Simulation summary

Within HSE06 hybrid DFT, HgCd4SSe4 [R3m] is found to have a calculated energy band gap of 0.97 eV.
zinc tetracyanoborate [P-3m1] was studied in PET-MAD-S 1.6+D3(BJ) (machine-learned potential), where its isotropic shear modulus μ (Hill approximation) equals 10.70 GPa, its aggregate Young's modulus Y (VRH) equals 27.38 GPa, its second-order elastic constant C11 equals 46.40 GPa, its second-order elastic constant C12 equals 20.40 GPa, its second-order elastic constant C13 equals 8.54 GPa and its second-order elastic constant C33 equals 28.18 GPa.